DFT results

According to HSE, the (N(O) + P(Si)) complex in alpha-quartz silica has a complex binding energy (energy released on pairing) for N(O)^0 + P(Si)^+1 -> (N(O)-P(Si))^+1 of 0.32 eV and a complex binding energy (energy released on pairing) for N(O)^-1 + P(Si)^+1 -> (N(O)-P(Si))^0 of 2.42 eV.
At the HSE level, the (100) facet of monoclinic SrZnV2O7 (P21/c) (outermost layer O, subsurface O and SrZnVO2, from the bulk band edges) shows an ionisation energy of 8.45 eV.